Calculated properties

Calculations on a complex of a Zn-on-Ga antisite defect and a Zn-on-Ga antisite defect (Zn_Ga–Zn_Ga) in InGaZnO4 in P2/m, no. 10 (Ga and Zn ordered in rows, charge -1, spin 1/2, about Cs symmetry, nucleus: Zn with 4 O at 1.96 to 2.00 Å, 2.0 Å from the atom with the most spin) with r2SCAN on HSE06 geometries (remark: the isotropic part lacks core polarization) yield a ⁶⁷Zn isotropic hyperfine interaction A_iso of -19.0 MHz and a Zn-67 anisotropic HFCC A_dip (A∥ = A_iso + 2A_dip) of -2.19 MHz.
With HSE06, we obtain for a C-for-O substitution (C_O) in ZnO (charge -1, spin 1/2, about C1 symmetry, nucleus: Zn with 1 C at 1.95 Å and 3 O at 1.98 to 2.04 Å, 1.95 Å from the atom with the most spin) (remark: rough, as it's sensitive to the k-mesh; the isotropic part lacks core polarization) a ⁶⁷Zn isotropic hyperfine interaction A_iso of 27.1 MHz and a Zn-67 anisotropic HFCC A_dip (A∥ = A_iso + 2A_dip) of 5.47 MHz.